Relaxed structures from a DFT study of the aqueous cleavage of the Si-O bond of SiF3-OAs(OH)2 (a cluster model of arsenic-doped oxide) by water (helped by H3PO4); 3 further explicit waters

They can include metastable forms and fragments. Learned potentials proposed many of the starting structures.

The reactants' complex (1 As, 3 F, 13 H, 11 O, 1 P and 1 Si atoms, singlet), relaxed in B3LYP-D4 in a continuum of water:
30
pbc="F F F"
O -0.167 -2.681 1.383
As -1.818 -2.792 0.559
O -2.477 -1.326 1.273
O -1.253 -1.997 -1.025
Si -0.094 -1.754 -2.061
F -0.501 -2.255 -3.515
F 1.263 -2.503 -1.71
F 0.274 -0.219 -2.247
O -0.1 -1.444 3.912
O 1.341 1.975 0.816
P 0.509 0.779 1.323
O 0.749 0.787 2.876
O -0.945 0.814 0.962
O 1.216 -0.514 0.747
O 2.085 1.894 -3.321
O -1.836 2.006 -1.331
O 0.67 3.091 -1.301
H 0.298 -3.535 1.324
H -1.886 -0.52 1.17
H -0.203 -1.981 3.094
H 0.758 -1.369 0.998
H -0.993 -1.374 4.283
H 0.403 -0.048 3.345
H -2.553 2.616 -1.101
H 3.044 1.914 -3.177
H 1.838 0.962 -3.207
H -0.265 2.79 -1.434
H -1.604 1.547 -0.488
H 1.056 2.442 -0.102
H 1.189 2.695 -2.045

An intermediate (1 As, 3 F, 13 H, 11 O, 1 P and 1 Si atoms, singlet), relaxed in B3LYP-D4 in a continuum of water:
30
pbc="F F F"
O 0.374 1.763 -1.546
As -0.71 0.634 -2.421
O -2.16 1.266 -1.544
O -0.439 -0.836 -1.229
Si -1.484 -1.868 -0.147
F -2.735 -1.848 -1.244
F -2.304 -2.74 1.012
F -0.792 -3.234 -0.805
O 2.679 0.664 -0.719
O 0.211 2.669 0.924
P 0.278 1.513 2
O 1.182 0.393 1.507
O 0.967 2.329 3.186
O -1.089 1.031 2.412
O -0.069 -1.743 1.044
O 1.906 -1.708 -1.748
O -2.192 -0.325 0.561
H 0.186 2.337 -0.023
H -2.952 1.181 -2.105
H 2.389 -0.895 -1.457
H 3.529 1.113 -0.603
H 1.3 1.404 -1.451
H 2.259 0.604 0.179
H 0.946 1.873 4.045
H 0.466 -0.865 1.219
H -0.192 -2.208 1.888
H 2.067 -1.784 -2.701
H 0.477 -1.252 -1.457
H -2.343 0.372 -0.133
H -1.754 0.16 1.357

An intermediate (1 As, 3 F, 13 H, 11 O, 1 P and 1 Si atoms, singlet), relaxed in B3LYP-D4 in a continuum of water:
30
pbc="F F F"
O 0.251 1.636 -1.798
As -1.07 0.487 -2.349
O -2.399 1.251 -1.316
O -0.568 -0.716 -1.142
Si -1.486 -1.872 -0.221
F -2.801 -1.865 -1.258
F -2.235 -2.889 0.886
F -0.746 -3.171 -0.975
O 3.065 0.237 -0.212
O 0.371 2.594 0.632
P 0.362 1.56 1.819
O 1.236 0.356 1.463
O 1.082 2.461 2.923
O -1.012 1.155 2.266
O -0.086 -1.789 1.019
O 1.979 -1.433 -1.71
O -2.328 -0.436 0.688
H 0.305 2.202 -0.296
H -3.195 1.382 -1.859
H 2.672 -0.479 -0.888
H 3.865 -0.135 0.199
H 0.385 2.331 -2.466
H 2.329 0.348 0.538
H 1.039 2.094 3.822
H 0.453 -0.936 1.185
H -0.25 -2.227 1.869
H 2.12 -1.259 -2.654
H 1.019 -1.235 -1.542
H -2.566 0.258 0.01
H -1.792 0.09 1.368

An intermediate (1 As, 3 F, 13 H, 11 O, 1 P and 1 Si atoms, singlet), relaxed in B3LYP-D4 in a continuum of water:
30
pbc="F F F"
O 0.102 1.86 -1.394
As -1.192 0.917 -2.301
O -2.465 1.604 -1.142
O -0.92 -0.636 -1.523
Si -1.731 -1.729 -0.456
F -3.212 -1.563 -1.218
F -2.397 -2.702 0.744
F -1.236 -3.059 -1.338
O 2.475 0.585 -0.925
O 0.008 2.497 1.063
P 0.697 1.466 2.01
O 2.167 1.229 1.55
O 0.928 2.226 3.372
O -0.102 0.21 2.179
O -0.113 -1.864 0.53
O 2.044 -2.091 -1.033
O -2.225 -0.269 0.669
H -0.033 2.233 0.064
H -3.326 1.653 -1.593
H 2.404 -0.398 -1.032
H 3.317 0.85 -1.325
H 0.973 1.388 -1.413
H 2.312 0.964 0.572
H 0.155 2.269 3.962
H 0.062 -1.129 1.177
H 0.696 -1.946 -0.05
H 2.745 -2.663 -0.682
H 1.825 -2.454 -1.907
H -2.425 0.538 0.108
H -1.533 0.016 1.328
